| compound | symmetry | system | functional | remark | result | experimental value |
|---|---|---|---|---|---|---|
| Cd6S5Te | R3 | +1% uniaxial strain along [1-100], other dimensions held | PBEsol | - | hole effective mass (harmonic mean over directions) 0.336 m_0; total energy per atom referenced to zero strain 0.399 meV per atom; tension-positive uniaxial stress 0.782 GPa | - |
| YOI | No. 166 | +2.4% biaxial strain in the (0001) plane, other dimensions held | LDA | - | hole effective mass (harmonic mean over directions) 0.802 m_0 | - |
| Ca$_{2}$SiTe$_{4}$ | No. 11 | - | r²SCAN | - | hole effective mass (harmonic mean over directions) 0.428 m_0 | - |
| C$_{11}$H$_{12}$FIN$_{4}$O$_{3}$ | No. 1 | at 2 GPa | HSE12s+SOC | doubtful | hole effective mass (harmonic mean over directions) 1.935 m_0 | - |
| ZnBe$_{2}$CdS$_{4}$ | No. 156 | - | PBEsol | - | hole effective mass (harmonic mean over directions) 0.671 m_0; Hill shear modulus 34.98 GPa; Hill-averaged Young's modulus 91.27 GPa; elastic modulus C$_{11}$ 118.5 GPa; elastic modulus C$_{12}$ 51.26 GPa | - |
| Sc3Ga2N5 | I-4m2 | -1.2% biaxial strain in the (001) plane | PBEsol | - | hole effective mass (harmonic mean over directions) 0.992 m_0; total energy per atom referenced to zero strain 2.182 meV per atom; mean in-plane stress (negative in compression) -2.229 GPa | - |
| 33R-SiC | R3m | at 8 GPa | GFN1-xTB (tight binding) | - | hole effective mass (harmonic mean over directions) 0.940 m_0 | SiC (phase not stated) at ambient pressure: hole mass = 1 m_e (mean value) |
| WMo3Se8 | P-6m2 | -3% biaxial strain in the (0001) plane, other dimensions held | LDA | - | hole effective mass (harmonic mean over directions) 0.644 m_0 | - |